DFT results

monoclinic BeHF [C2/m]
functional: HSE
computed direct gap Eg^dir: 6.85 eV

orthorhombic TlRaCl3 [Pnma]
functional: r²SCAN
formation energy per atom: -2.2 eV atom⁻¹

rhombohedral LaBiTe3 [R3m]
functional: rev-vdW-DF2
formation energy per atom: -0.8 eV atom⁻¹

orthorhombic Cs2FeO(AsO4) [Ama2]
functional: r2SCAN+U
formation energy per atom: -1.8 eV atom⁻¹